AgPtCaGe2 [F222], lattice parameters set to SrPtAgGe2 values by PBEsol (remark: without LO-TO splitting) → highest-frequency Γ mode without LO–TO splitting 219 cm-1
2H-WSe2 [P63/mmc], shear strain of +6.75% between the [1-100] and [11-20] directions by r2SCAN+rVV10 → calculated band-gap energy 1.1 eV; vs measured: unstrained WSe2 (P63/mmc): band gap 1.2 eV (indirect)
MoTa2Ti2 [P-1] by MACE-MPA-0 (machine-learned potential) → volume 17 Å3/atom
ordered Ge0.2Si0.8C [R3m] by r²SCAN (remark: without LO-TO splitting) → highest-frequency Γ mode without LO–TO splitting 937 cm-1
Al3GaIn3Sb7 [R3m] by r²SCAN → unit cell dimension a 4.477 Å, unit-cell parameter c 76.86 Å, ρ 5.031 g/cm^3, mean NN distance 2.709 Å
Al3PtMoTi [Amm2] by r2SCAN+SOC → volume 15 Å3/atom
NaRb5O2Te [P4/mmm] by HISS → volume 35 Å3/atom
YRa2AsO6 [Fm-3m] by PET-MAD-S 1.6 (machine-learned potential) → Voigt–Reuss–Hill shear modulus 92.64 GPa, Young's modulus (Voigt–Reuss–Hill average) 222.9 GPa, νH 0.203, polycrystalline longitudinal sound velocity 5.507 km/s, polycrystalline transverse sound velocity 3.361 km/s, θD from elastic constants 454.1 K
GeS2 [P3121], +1.5% isotropic strain within the (0001) plane by PBEsol+SOC → calculated band-gap energy 1.9 eV; vs measured: unstrained GeS2 (phase not stated): band gap 3.4 eV
VNbTa2S8 [Pmm2] by r2SCAN+D3(BJ) (remark: doubtful) → DOS spin polarization near EF 8.72 %
PdRhAs [P4/nmm] by r2SCAN+SOC → average DOS within approximately ±0.2 eV of the Fermi level 0.142 states/eV per atom
Al2Ga2In3Sb7 [I-4m2] by PBEsol → Voigt–Reuss–Hill shear modulus 25.00 GPa, Young's modulus (Voigt–Reuss–Hill average) 63.84 GPa, c11 85.38 GPa, c12 21.68 GPa, c13 36.20 GPa, c33 70.52 GPa
Y2BiO2 [I4/mmm], +4.5% uniaxial strain along [100] by HISS (remark: doubtful) → strain energy 12.36 meV per atom
Mo4W3Nb2 [P-3m1] by PET-MAD-S 1.6 (machine-learned potential) → K0 188 GPa
AlGaIn2As4 [R3m] by r²SCAN → unit cell dimension a 4.163 Å, unit-cell parameter c 40.91 Å, ρ 5.079 g/cm^3, mean NN distance 2.501 Å
Al3Fe2Mn [P4/mmm], pressurized to 12 GPa by r²SCAN → average DOS within approximately ±0.2 eV of the Fermi level 0.775 states/eV per atom, DOS spin polarization near EF -70.16 %, highest spin magnetic moment among all atomic sites 2.609 μB